Calculated properties

Formula & Space group & Case & Functional & Remark & Result \\
\hline
layered hexagonal GaN alloyed with Be and Ti (4.17% and 4.17% of the cation sublattice, respectively), flat layers imposed & - & zero stress, one Ga$_{44}$Be$_{2}$Ti$_{2}$N$_{48}$ special quasirandom structure (SQS) & DFT-LDA & not checked against measurements & ΔE vs. wurtzite (B4) 429.4 meV per formula unit \\
SiGe (F-43m) with Se on 3.12% of the Ge sites (7.3×10²⁰ cm⁻³) & - & ordered alloy, periodic array of neutral dopants, at the undoped r2SCAN lattice, no spin-orbit coupling & HSE06 on r2SCAN geometries & not checked against measurements; its carriers are neither clearly free nor bound & calculated average position of the impurity-derived gap band with respect to the valence band top 0.92 eV; calculated onset of the in-gap impurity band (VBM set to zero) 0.46 eV; calculated E$_{max}$(in-gap impurity band) − E$_{v}$ 1.09 eV; occupancy of the in-gap impurity band 100 %; dopant (Se) contribution to the in-gap defect band 14 %; in-gap IB weight on the NN atoms of Se 36 % \\
AlN & - & Ti-H pair (Ti$_{\mathrm{Al}}$–H$_{\mathrm{i}}$), charge +1, spin 1/2, about Cs symmetry, nucleus: Al with 4 N at 1.86 to 1.98 Å and 1 H at 2.08 Å, 3.07 Å from the atom with the most spin & HSE06 hybrid DFT & this charge is never the stable one; the isotropic part lacks core polarization & ²⁷Al isotropic hyperfine coupling constant 7.71 MHz; ²⁷Al dipolar hyperfine coupling b (A$_{∥}$ = a$_{iso}$ + 2b) 0.49 MHz \\
Si vacancy near the relaxed Si$_{0.75}$Ge$_{0.25}$(001)/SiO$_{2}$ interface & - & 1.2 Å into the Si0.75Ge0.25 from interface 1, at a site bonded to 1 Ge + 1 O + 2 Si & TASK & one site in one model; one charge is only metastable; includes a wider rearrangement of the stack; the carrier is trapped on other atoms nearby; its rebonding leaves an atom further out short of a bond; the same calculation in HSE06 missed its lab check & (+2/+1) charge transition level above the VBM of Si$_{0.75}$Ge$_{0.25}$ -2.01 eV; (+1/0) charge transition level above the VBM of Si$_{0.75}$Ge$_{0.25}$ -0.28 eV \\
alpha-Al2O3 & R-3c & As on O's site, net spin 1 μB at charge +2 and 0 μB at charge +1 & r2SCAN meta-GGA & one charge is never the lowest (negative U); such energies were too low in their lab check & vertical emission energy for radiative capture of an electron by the defect in charge state +2 3.45 eV; vertical absorption energy for exciting an electron from the defect at charge +1 to the conduction band 6.15 eV; vertical optical emission energy, defect to valence band, charge +1 before capture 1.00 eV; E$_{abs}$ for hole photoemission to the valence band from q = +2 (vertical) 3.70 eV \\
Si-Ge bond breaking by H2O in the water-solvated SiH$_{2}$(GeH$_{3}$)-GeH$_{3}$ cluster model of SiGe & - & 1 further explicit water, in pure water, direct path with no adduct & LC-ωPBE-D3(BJ)/SMD//B3LYP-D4 & this method missed its lab check; ωB97M-V's barriers for Ge and SiGe are far above those from measured etch rates & largest free energy barrier at 25 °C measured from the reactants or any preceding minimum 158.5 kJ/mol; log10 k (Eyring, per bond, k in s⁻¹, 25 °C, pure water) -15.0 \\
a-In-Zn-O (cation ratio In:Zn = 1:2) & - & O atom (neighbours Zn at 1.96 Å (which has 4 O), Zn at 1.99 Å (4 O), In at 2.17 Å (6 O), In at 2.21 Å (5 O); 2.61 Å from the defect) at interstitial H (charge -1; as H on metal; nearest metals Zn at 1.8 Å, In at 2.0 Å, Zn at 2.8 Å, Zn at 3.0 Å and In at 3.0 Å) & r2SCAN meta-GGA & not checked against measurements; a learned potential made the glass; usually not the lowest form at this charge; without the cell's charged background, about 0.2 eV higher per unit of positive charge; with the core hole its sign may differ & O 1s binding energy shift without final-state effects, relative to the O average in the defect-free film -0.53 eV; initial-state O 1s core-level shift (CLS) from the same atom's binding energy in the pristine structure -0.36 eV \\
monoclinic HfO$_{2}$ & P2$_{1}$/c & Nb-Si pair (Nb$_{\mathrm{Hf}}$–Si$_{\mathrm{Hf}}$), spin state with total moment 2 μB for defect charge -1 and 1 μB for defect charge -2, metastable form of the defect at charge -2 & HSE06 hybrid DFT & such barriers missed their lab check, and real ones can be far lower & classical electron trapping barrier from configuration-coordinate potential energy curves, defect charge -1 before capture 0.08 eV \\
α-quartz SiO2 & P3221 & Sn on Si's site next to interstitial Cu, charge 0, spin 1/2, about C1 symmetry, nucleus: O with 1 Si at 1.59 Å and 1 Sn at 1.97 Å, 1.97 Å from the atom with the most spin & r2SCAN on HSE06 geometries & this charge is never the stable one & ¹⁷O quadrupolar coupling constant C$_{Q}$ -4.06 MHz; Voronoi spin population of the atom 0.141 electrons \\
C49-TiSi$_{2}$(021), Si termination, with F in a subsurface interstitial site & - & axes a < c < b, 1.2 F atoms/nm², most stable site up to 2.37 Å deep & BEEF-vdW on rescaled rev-vdW-DF2 geometries & the same calculation in rev-vdW-DF2 missed its lab check on pure metals; the real surface would probably be partly covered by its own adatoms; a host atom moved far off its site; metastable, as a structure with a displaced host atom lies lower & E$_{abs}$ of F (gas ref. HF − 0.5 H$_{2}$, exothermic negative) 1.90 eV; energy difference ΔE with respect to F at the surface adsorption site 3.14 eV \\
initially clean GaAs(110) after adsorption of 2.2 O atoms per nm² & - & removal of one surface atom as AsO(g), cell area 1.35 nm² & rev-vdW-DF2//r2SCAN+rVV10 & not checked against measurements; a rebuilt layer, which a real surface needn't reach; an upper bound & removal energy at the easiest site found, with any ligands taken from the surface 4.33 eV \\
amorphous In-Ga oxide (In:Ga = 2:1) & - & O atom (bonded to 4 In; 3.95 Å from the defect) at an O vacancy (charge 0; the missing O was bonded to 2 In and 1 Ga; nearest metals Ga at 1.7 Å, In at 1.9 Å, In at 2.4 Å, In at 3.0 Å and Ga at 3.1 Å) & r2SCAN meta-GGA & such values missed their lab check; a learned potential made the glass & oxygen-17 quadrupolar coupling C_Q -2.36 MHz; electric-field-gradient (EFG) asymmetry η 0.43 \\
C & Fd$\bar{3}$m & S-S pair (S$_{\mathrm{C}}$–S$_{\mathrm{C}}$), charge +1, spin 1/2, about C2h symmetry, nucleus: C with 4 C at 1.53 to 1.57 Å, 2.55 Å from the atom with the most spin, mean of 4 alike & r2SCAN on HSE06 geometries & in a test radical the isotropic part was over 25% off the all-electron value & ¹³C isotropic hyperfine parameter a$_{iso}$ 7.05 MHz; anisotropic ¹³C HFC A$_{aniso}$ (A∥ = A$_{iso}$ + 2A_aniso) 0.70 MHz \\
4H-SiC & - & Ru-for-Si substitution (Ru$_{\mathrm{Si}}$), 4H polytype, charge -1, spin 1/2, on the hexagonal site of Si, about Cs symmetry, nucleus: Si with 4 C at 1.87 to 1.90 Å, 3.09 Å from the atom with the most spin, mean of 2 alike & DD-PBE0 on HSE06 geometries & - & Voronoi spin population of the atom 0.009 electrons \\
gaseous CF2ICF2I & - & name: tetrafluoro-1,2-diiodoethane & G0W0@ωB97X-D3(BJ)//ωB97X-D3(BJ) & not checked against measurements & binding energy of occupied level 19, counted from the highest, with levels of like energy grouped 38.6 eV; binding energy of occupied level 20, counted from the highest, with levels of like energy grouped 40.4 eV \\
missing oxygen atom in amorphous In-Ga-Zn oxide with In, Ga and Zn in the atomic ratio 3:1:1 & - & sample #7, 168 atoms & DD-PBE0 & a learned potential made the glass; not checked against measurements & depth of the thermodynamic transition level ε(+2/0) below the CBM, using the most stable site for each charge -0.19 eV \\
Ge4SeS3 & P-1 & Cu on Ge's site, an ordered alloy, on the 2i site with 2 S + 1 Se neighbours at a mean 2.48 Å & HSE06 hybrid DFT & less sure for a partly filled d or f shell; this method missed its lab check & (0/-) level relative to the valence band maximum 0.12 eV; (0/-) level's depth below the conduction band minimum 1.52 eV \\
surface step Al(acac)(CH$_{3}$)* → Al(CH$_{3}$)* + acac* on NiAl(100), Al-terminated slab & - & acac: acetylacetonate & optB88-vdW//rev-vdW-DF2 & the same calculation in rev-vdW-DF2 missed its lab check & reaction barrier measured from the adsorbed reactant 1.05 eV \\
uncovered rutile SnO$_{2}$(110) slab & - & band of the Sn-O stretch of O bonded to Mo and two Sn (3 modes per cell) at the reacting site after the step MoO2Cl2 → MoO2Cl* + Cl*, simulation cell of 1.3 nm² & rev-vdW-DF2 & not checked against measurements; the product may have lower forms; less sure, as it couples to atoms that were held & infrared intensity I$_{⊥}$ (per cell, field perpendicular to the surface plane) 22 km/mol \\
interstitial hydrogen near the interface between amorphous Al$_{2}$O$_{3}$ and bixbyite In$_{2}$O$_{3}$(001) & - & 2.6 Å into the bixbyite In2O3 from interface 2, bonded to 1 O at charge +1, bonded to 1 Al + 1 In at charge -1 & HSE06 hybrid DFT & one site in one model; a metastable level; not converged with the cell's size; its depth differs with its charge; this method missed its lab check & ε(0/-1) − E$_{VBM}$ of bixbyite In$_{2}$O$_{3}$ 1.44 eV; transition level below conduction band of bixbyite In2O3 (0/-1) 1.16 eV; 0/-1 trap level above the valence band edge of amorphous Al$_{2}$O$_{3}$ 1.00 eV; depth of the (0/-1) defect level below the conduction band edge of amorphous Al$_{2}$O$_{3}$ 4.44 eV \\
substitutional S on the Si sublattice with added H, near the interface of HfO$_{2}$/SiO$_{2}$ on Si$_{0.75}$Ge$_{0.25}$(001) with the in-plane lattice constant of Si & - & 2.5 Å beneath interface 1 in Si$_{0.75}$Ge$_{0.25}$, upper (001) Si$_{0.75}$Ge$_{0.25}$–SiO$_{2}$ interface & HISS & one site in one model; not checked against measurements & dissociation energy for release of a free H atom, defect charge q = 0 in both initial and final states 2.84 eV \\
added Co atom in a-SiCN:H (H content 21 at.%) & - & +1 charge state, Fermi level at the middle of the gap, averaged over supercells using the most stable site in each & PBEsol on r2SCAN geometries & not checked against measurements; the glass is a bond-switching model; the guest binds to a flaw of the glass in some cells; the glass settled further in some cells; this method may prefer other sites & solution energy relative to bulk Co 1.13 eV; solution energy relative to a free cobalt atom -4.69 eV \\
monoclinic ZrO$_{2}$ & P2$_{1}$/c & C-Ca pair (C$_{\mathrm{O}}$–Ca$_{\mathrm{Zr}}$), charge -1, spin 1/2, on the O site with 3 Zr at a mean 2.09 Å, about C1 symmetry, nucleus: O with 1 C at 1.44 Å and 3 Zr at 2.22 to 2.25 Å, 1.44 Å from the atom with the most spin & r2SCAN on HSE06 geometries & in a test radical the isotropic part was over 25% off the all-electron value & isotropic hyperfine interaction with the oxygen-17 nucleus -20.9 MHz; anisotropic part b of the ¹⁷O hyperfine interaction (A∥ = a$_{iso}$ + 2b) -11.6 MHz \\
product complex for the gas-phase ligand-exchange reaction Hf(CH$_{3}$O)(CH$_{3}$)$_{3}$ + Al(CH$_{3}$)$_{3}$ → Hf(CH$_{3}$)$_{4}$ + Al(CH$_{3}$O)(CH$_{3}$)$_{2}$ & - & calculated as a singlet & ωB97X-D3(BJ) & - & d(Al–O) for the bond formed by the reaction 1.86 Å; Mayer bond index of the Al-O bond that the reaction creates 0.53 \\
PSG with a 1:8 P:Si atomic ratio (modeled as Si$_{32}$P$_{4}$O$_{74}$) & - & one Ar atom, at one cell's bottleneck, in a ring of 9 Si, 1 P and 10 O atoms, centred 1.56 Å from the nearest atom of the undisturbed glass, closest contact Ar to O 2.63 Å & transition-state theory on r2SCAN+rVV10 & not checked against measurements; the glass is a bond-switching model; uncertain by an order of magnitude or more; a real film may be far more permeable & decadic logarithm of the gas permeability coefficient in mol·m⁻¹·s⁻¹·Pa⁻¹ for that cell at infinite dilution and 25 °C -39.4; decadic logarithm of the gas permeability coefficient in mol·m⁻¹·s⁻¹·Pa⁻¹ for that cell at infinite dilution and 200 °C -30.0; decadic logarithm of the gas permeability coefficient in mol·m⁻¹·s⁻¹·Pa⁻¹ for that cell at infinite dilution and 400 °C -25.3; decadic logarithm of the gas permeability coefficient in mol·m⁻¹·s⁻¹·Pa⁻¹ for that cell at infinite dilution and 900 °C -20.5 \\
gaseous Rh(hfac)(CO)2 & - & name: dicarbonyl(hexafluoroacetylacetonato)rhodium & binary-encounter-Bethe (BEB) theory on G0W0 levels//ωB97X-D3(BJ) & not checked against measurements & total electron impact ionisation cross-section at 70 eV 28.3 Å²; total electron impact ionisation cross-section at 100 eV 29.5 Å²; total electron impact ionisation cross-section at 200 eV 26.0 Å²; total electron impact ionisation cross-section at 500 eV 16.7 Å²; total electron impact ionisation cross-section at 1000 eV 10.5 Å² \\
ZrSiO4 & I41/amd & F on O's site next to a vacancy of O, charge 0, spin 1/2, about Cs symmetry, nucleus: Si with 2 O at 1.68 Å, with the most spin & DD-PBE0 on HSE06 geometries & this charge is never the stable one; the isotropic part lacks core polarization & ²⁹Si isotropic hyperfine coupling constant 13.5 MHz; ²⁹Si anisotropic hyperfine parameter b (with A∥ = a + 2b) -49.1 MHz \\
HCOO adsorbed on Ir(211) precovered with 1.6 (Cp) per nm² & - & 1.82 nm² cell & rev-vdW-DF2 & this method missed its lab check on clean surfaces; the clean surface's cell may differ in width & change in adsorption energy relative to the clean surface (positive = weaker binding) 0.03 eV \\
H$_{3}$O⁺-assisted Si–O bond cleavage by HF in the low-k organosilicate cluster model Si(OSiH$_{3}$)$_{2}$(CH$_{3}$)-OSiH$_{3}$ in aqueous solution & - & microsolvated by 3 additional H2O, c(preassociated etchant) = 1 mol/L, associative path & ωB97M-V/C-PCM//B3LYP-D4 & this method missed its lab check & complexation free energy at 25 °C (reactant complex minus separated reactants) 34.1 kJ/mol; first transition-state Gibbs energy referenced to infinitely separated reactants (silicon–fluorine bond formation and 2 hydrogen transfers, 25 °C) 100.0 kJ/mol; Gibbs energy change from the separated reactants to the first intermediate (adduct) at 25 °C 99.6 kJ/mol; G(INT2, adduct) − G(separated reactants) at 25 °C 65.1 kJ/mol; product-complex free energy at 25 °C, referenced to the free reactants 25.6 kJ/mol \\
MoO$_{2}$Cl$_{2}$ adsorbed on F-terminated Si(111), with one F on each top Si atom & - & non-dissociative adsorption, θ = 0.87 nm⁻² & HSE06-D3//r2SCAN+rVV10 & not checked against measurements; an idealized termination & E$_{ads}$ (negative for stable adsorption) -0.50 eV \\
reactant complex of the gas-phase ligand exchange Ru(CH3)Cp(CO)2 + AlCl3 → Ru(CH3)Cl(CO)2 + AlCpCl2 & - & calculated as a singlet & r2SCAN-D4//ωB97X-D3(BJ) & not checked against measurements & enthalpy minus the summed enthalpies of the isolated reactants, all at 298 K -74.7 kJ/mol \\
V_O–S complex near the a-HfO$_{2}$/a-In$_{2}$O$_{3}$ interface & - & z = 5.4 Å into amorphous HfO$_{2}$, with z = 0 at interface 1 & HSE06 hybrid DFT & one site in one model; this method missed its lab check & isotropic part of the 33S hyperfine tensor at the atom with the largest spin, charge state +3 19.4 MHz \\